Computed values

crystal; symmetry; case; theory; result
Cu2ZnSiTe2S2; C2; (20-1) slab; r2SCAN; specific surface energy 0.49 J/m2
SrSiTeO6; P312; -; HSE06; mean atomic volume 12.8 Å³ per atom
Sr3La4O9; Cc; (201) slab; r2SCAN; specific surface energy 0.93 J/m2
silver indium molybdate; P2/c; (210) slab; r2SCAN; specific surface energy 0.60 J/m2